| Crystal | Case | Theory | Remark | Quadrupole coupling C_Q of ¹⁷O [MHz] |
|---|---|---|---|---|
| amorphous InGaZnO4 with a low mass density of 5.24 g cm⁻³ | O atom (bonded to 2 Ga and 1 Zn; 3.46 Å from the defect) at an O vacancy (charge 0; the missing O was bonded to 2 In, 1 Ga and 1 Zn; nearest metals Ga at 1.6 Å, Zn at 1.7 Å, In at 2.5 Å, In at 3.2 Å and Ga at 3.8 Å) | HSE06 on r2SCAN geometries | such values missed their lab check; a learned potential made the glass | 4.96 |